Calculations on NiCd₅O₆ (#12) with r2SCAN yield an average volume per atom of 12.4 Å^3/atom. With HSE06, we obtain for Si₂SnGe (#9) (-2% uniaxial deformation along [001]) a maximum distance from Ge to its first-shell neighbors of 2.630 Å and a mean transverse normal strain of 0.428 %. With PBEsol, we obtain for ZrCoAs (F-43m) an εs of 26.6. Calculations on Zn₂Pd₄Mg₃ (#164) with r2SCAN+SOC yield a near-Fermi-level density of states (DOS, window half-width ≈ 0.2 eV) of 0.301 states/eV per atom. Calculations on BeK₂O₂ (#139) with PBEsol yield a minimum optical phonon frequency ω_min at the Γ point (imaginary modes negative) of 84.04 1/cm, a one-third of the trace of the high-frequency dielectric tensor of 2.618, a static refractive index n(0) averaged over directions of 1.618 and an optical anisotropy Δn (ne − no) of 0.027. With LDA, we obtain for chalcopyrite AlCuTe₂ a calculated band-gap energy of 1.23 eV. Experiment gives it a band gap of 2.06 eV (chalcopyrite, 300 K). Calculations on NbTaHfC₂ (#44) with HSE06 yield an average volume per atom of 13.7 Å^3/atom. With r2SCAN, we obtain for Nb₂MgSi₂ (#127) a near-Fermi-level density of states (DOS, window half-width ≈ 0.2 eV) of 0.604 states/eV per atom. Calculations on CuPtMg₂ (#65) (lattice fixed to that of Mg₂PtPd) with HSE06 (remark: doubtful) yield an average band velocity magnitude at EF of 10.24 10⁵ m/s. Calculations on Al₃Co₂Ag (#123) with PBEsol yield a single-crystal elastic constant C33 of 160.0 GPa, a single-crystal elastic constant C44 of 86.50 GPa, an isotropic Poisson ratio (VRH) of 0.305, a longitudinal sound speed in the polycrystalline material of 6.034 km/s, a shear sound speed (polycrystalline) of 3.198 km/s and a Debye temperature from elastic constants of 454.7 K. Calculations on BSi2As (I-42d) (at 1.5 GPa) with HSE06 yield a calculated band-gap energy of 0.59 eV. Calculations on vacancy-ordered double perovskite HfCs₂Br₆ with r2SCAN yield an average volume per atom of 36.6 Å^3/atom. Calculations on SnNbS₂Se₂ (#187) (at 0.5 GPa) with r2SCAN+D3(BJ) yield a volumetric change of -1.284 %. With rev-vdW-DF2, we obtain for W₅HfTa₂ (#115) a near-Fermi-level density of states (DOS, window half-width ≈ 0.2 eV) of 0.726 states/eV per atom. Calculations on MoSn₂S₃Te₃ (#156) with rVV10 yield a minimum optical phonon frequency ω_min at the Γ point (imaginary modes negative) of 14.57 1/cm. With r2SCAN-L, we obtain for Ta4V2C3 (P3m1) a near-Fermi-level density of states (DOS, window half-width ≈ 0.2 eV) of 0.347 states/eV per atom. With rVV10, we obtain for Te₄As₃PI₄ (#156) (uniaxial [11̄00] strain of +2.4%, laterally clamped) (remark: without LO-TO splitting) a highest-frequency Γ mode without LO–TO splitting of 235 1/cm. With r2SCAN, we obtain for SnRhTiLi (#216) an average volume per atom of 15.4 Å^3/atom. Calculations on W₂HfC₃ (#164) (lattice fixed to that of HfNb₂C₃) with BEEF-vdW yield a near-Fermi-level density of states (DOS, window half-width ≈ 0.2 eV) of 0.496 states/eV per atom. With HLE17, we obtain for PtPd₂Cs₂Se₄ (#69) (+1.5% (010) biaxial strain) a calculated smallest valence-to-conduction band gap at the same k-point of 1.360 eV. With DD-RSH-CAM, we obtain for YRbK₂I₆ (#146) a calculated band-gap energy of 6.34 eV. With PBEsol, we obtain for Zn₃BaSi (#160) a near-Fermi-level density of states (DOS, window half-width ≈ 0.2 eV) of 0.487 states/eV per atom. Calculations on AlHg₂ (#65) with PBEsol yield a near-Fermi-level density of states (DOS, window half-width ≈ 0.2 eV) of 0.358 states/eV per atom. Calculations on HgZn4Te5 (R3m) with DD-r2SCANH+SOC yield a calculated smallest valence-to-conduction band gap at the same k-point of 1.141 eV. With GFN1-xTB (tight binding), we obtain for B₂NP (#115) (at 8 GPa) an average volume per atom of 8.6 Å^3/atom. Calculations on AlB₃N₃Sb (#8) with vdW-DF2 (remark: doubtful: it includes the strain energy of another functional's geometry) yield a formation energy of -0.41 eV/atom. Calculations on La₂Ag (#123) with MACE-MPA-0 (machine-learned potential) (remark: without LO-TO splitting) yield a highest-frequency Γ mode without LO–TO splitting of 91 1/cm. With PBEsol, we obtain for TiB (Cmcm) a near-Fermi-level density of states (DOS, window half-width ≈ 0.2 eV) of 0.532 states/eV per atom, an average band velocity magnitude at EF of 3.741 10⁵ m/s, a Drude plasma energy ħω_p averaged over directions of 4.614 eV and a ρ0λ averaged over transport directions of 9.707 10⁻¹⁶ Ω m². Calculations on LiCsO₂Cl (#8) with SOGGA yield a near-Fermi-level density of states (DOS, window half-width ≈ 0.2 eV) of 0.835 states/eV per atom. Calculations on Sr₅Se₄Te (#87) with PET-OMat-S+D3(BJ) (machine-learned potential) yield a minimum optical phonon frequency ω_min at the Γ point (imaginary modes negative) of 61.66 1/cm, a lattice thermal conductivity (κxx + κyy + κzz)/3 at 300 K of 6.755 W/m·K, a κL perpendicular to c at 300 K of 6.309 W/m·K, a lattice thermal conductivity parallel to c (300 K) of 7.647 W/m·K and an isotropic average of the lattice thermal conductivity tensor at 300 K in the absence of isotopic disorder of 6.924 W/m·K. With AK13, we obtain for ferroelectric TaLiO₃ (#161) a calculated smallest valence-to-conduction band gap at the same k-point of 4.349 eV. As measured, it has a smallest direct gap of 4.9 eV (298 K). Calculations on FeCuBaYO₅ (#99) (uniaxial [001] strain of +2%, laterally clamped) with PET-OMat-S (machine-learned potential) (remark: not the ground state) yield a minimum optical phonon frequency ω_min at the Γ point (imaginary modes negative) of 80.83 1/cm.